Calculated properties

[r2SCAN meta-GGA] CaSc4Ag5 (P4/mmm): G-modulus = 30.5 GPa, Young's modulus = 80.7 GPa, Poisson's ratio = 0.32, crystallographic density D_x = 6.06 g cm⁻³, B = 75.1 GPa, universal elastic anisotropy (A_U) = 0.28